Calculations on W5Ta (space group P4/mmm) with WC yield a mean density of states in a window of roughly ±0.2 eV centred on E_F of 0.410 states/eV per atom.